{"formula": "SnPb3Se2Te2", "sg": "Pm, No. 6", "xc": "PBE0@PBE", "remark": "doubtful: the step to a band edge, which was taken from another method's bands, may not hold here", "calculated energy gap [eV]": 1.3}
{"formula": "cubic BaSnO3", "sg": "Pm-3m", "case": "+1% uniaxial strain along [111]", "xc": "GW (G0W0 from PBE)", "calculated energy gap [eV]": 2.1, "experiment": "unstrained BaSnO3 (cubic perovskite, Pm-3m): band gap 3.0 eV (indirect, approximate)"}
{"formula": "HfPtSe10", "case": "sheet", "xc": "DFT-HSE06", "calculated energy gap [eV]": 0.0}
{"formula": "CuGaAsBr", "sg": "I212121", "xc": "DFT-HSE06", "calculated energy gap [eV]": 1.0}
{"formula": "MoRe6Co", "sg": "P-6m2, No. 187", "case": "+3% biaxial strain in the (11-20) plane, other dimensions held", "xc": "WC", "calculated energy gap [eV]": 0.0}
{"formula": "YTaBr7Cl", "sg": "P1, No. 1", "case": "+2.4% biaxial strain in the (100) plane, other dimensions held", "xc": "DFT-HSE06", "calculated energy gap [eV]": 2.4}
{"formula": "Pb3Zr2TiO9", "sg": "Pm, No. 6", "case": "+0.8% biaxial strain in the (010) plane", "xc": "DFT-r2SCAN", "calculated energy gap [eV]": 3.0}
{"formula": "ordered Sn0.5Ge0.5O", "sg": "Cm, No. 8", "xc": "DFT (LDA)", "calculated energy gap [eV]": 1.4}